thermal ALD cycle NbI$_{5}$ → purge → SiH$_{2}$Cl$_{2}$ → purge for NbSi$_{2}$ on the Si-terminated (10$\bar{1}$2) surface of NbSi$_{2}$, doses: 10 Pa for 2 s then 100 Pa for 10 s, with 5 s purges | a mean-field microkinetic model on r2SCAN+rVV10//rev-vdW-DF2 (worse than guessing on published processes) (remark: this model missed its lab check; saturation is unsure, as dense layers rebuild the surface; no growth of NbSi2, with solid Nb3I8 favoured; that may be false, as this functional puts deposition too far uphill) | net Nb gain per ALD cycle at a substrate temperature of 100 °C 0.00 atoms/nm² | net Si gain per ALD cycle at a substrate temperature of 100 °C 0.00 atoms/nm²